Calculated properties

[r2SCAN+rVV10 and r2SCAN] CuHgSI [Pna2₁]: largest thickness-shear coupling k² = 4.2 %, maximum clamped-film piezoelectric constant e31,f = 0.25 C m⁻², highest figure of merit for piezoelectric energy harvesting = 0.52 GPa
[r2SCAN+U and HSE06] ZnFeTi(PO₄)₃ [R3c]: largest thickness-shear coupling k² = 0.1 %, maximum clamped-film piezoelectric constant e31,f = 0.09 C m⁻², highest figure of merit for piezoelectric energy harvesting = 0.09 GPa
[PBEsol+U] ZrNbO₄ [I4₁md]: largest thickness-shear coupling k² = 0.1 %, maximum clamped-film piezoelectric constant e31,f = 0.26 C m⁻², highest figure of merit for piezoelectric energy harvesting = 0.2 GPa
[r2SCAN meta-GGA] BaLaZnNbO₆ [P1]: largest thickness-shear coupling k² = 4.5 %, maximum clamped-film piezoelectric constant e31,f = 1.17 C m⁻², highest figure of merit for piezoelectric energy harvesting = 3.5 GPa
[r2SCAN+rVV10 and r2SCAN] La3CuSnSe7 [P63]: largest thickness-shear coupling k² = 11.3 %, maximum clamped-film piezoelectric constant e31,f = 1.08 C m⁻², highest figure of merit for piezoelectric energy harvesting = 6.3 GPa
[PBEsol+U] InRh₅S₈ [F4̄3m]: largest thickness-shear coupling k² = 0.3 %, maximum clamped-film piezoelectric constant e31,f = 0.16 C m⁻², highest figure of merit for piezoelectric energy harvesting = 0.16 GPa
[r2SCAN+rVV10 and HSE06] diaboleite (Pb₂Cu(OH)₄Cl₂): largest thickness-shear coupling k² = 0.0 %, maximum clamped-film piezoelectric constant e31,f = 0.05 C m⁻², highest figure of merit for piezoelectric energy harvesting = 0.03 GPa
[r2SCAN meta-GGA] Na10Be4Si4O17 [P-43m]: largest thickness-shear coupling k² = 2.9 %, maximum clamped-film piezoelectric constant e31,f = 0.33 C m⁻², highest figure of merit for piezoelectric energy harvesting = 1.6 GPa